DFT results

When amorphous Si1O0.8N0.8 on GaN is calculated with r2SCAN (remark: a learned potential made the glass), the gate insulator density ρ_ins is 2.49 g cm⁻³ and the insulator ε_∞ is 2.88.
We ran r2SCAN+rVV10 with HSE06 band edges on a BaMg2Bi2(10-11) (P-3m1)/LiTa3O8(010) (C2/c) junction and found that its valence band offset of BaMg2Bi2 with respect to LiTa3O8 is 4.73 eV and its conduction band offset of BaMg2Bi2 with respect to LiTa3O8 is 0.391 eV.
When a K2PtCl4(201) (P4/mmm)/InP(110) (F-43m) junction is calculated with r2SCAN+rVV10 with HSE06 band edges, the valence band offset of K2PtCl4 with respect to InP is -1.74 eV and the conduction band offset of K2PtCl4 with respect to InP is -0.0552 eV.
When a LaOI/BiOI heterobilayer is calculated with HSE06 with r2SCAN's spin-orbit shift, the calculated band gap of BiOI is 2.01 eV and the calculated band gap of LaOI is 4.50 eV.